Calculated properties

- Li-doped CdTe (F-43m, 2.3×10²⁰ cm⁻³, 1.56% of Cd sites substituted), periodic array of neutral dopants, at the undoped r2SCAN+rVV10 lattice, no spin-orbit coupling: r2SCAN (remark: not checked against measurements) shift of the valence band edge on doping (aligned at the host's cores) 0.018 eV, spectral weight kept by the valence band edge 98 %, share of the valence band edge on Li 0.1 %, shift of the conduction band edge on doping (aligned at the host's cores) 0.044 eV, spectral weight kept by the conduction band edge 98 %, share of the conduction band edge on Li 0.1 %